Calculated properties

crystal & space group & functional & remark & ΔE (vs. Pbcn phase) [meV per atom] \\
\hline
rutile O2Sn & - & TPSS & doubtful: it includes the strain energy of another functional's geometry & -15.32 \\
cubic ZrO2 & Fm-3m & WC & doubtful: it includes the strain energy of another functional's geometry & -8.10 \\